First-principles data

SiSSe (Pm); HSE06+D3; crystallographic density D_x: 3.238 g cm⁻³; mean distance to the closest neighbouring atom: 2.193 angstrom [measured: SiSSe (phase not stated): density = 2.67 g/cm³ (orthorhombic, shock-synthesised, X-ray density)]